Calculated properties

Q: What does DFT (PBEsol) give for MnCa₂S₃ (space group C2/m, #12) (pressure: 6 GPa)?
A: The longest center-to-vertex distance in the Ca coordination polyhedron is 2.719 Å and the dilatation ΔV/V is -7.294 %.

Q: What does r2SCAN meta-GGA give for orthorhombic VCaO₃ (space group Pnma, #62)?
A: The longest center-to-vertex distance in the Ca coordination polyhedron is 2.619 Å.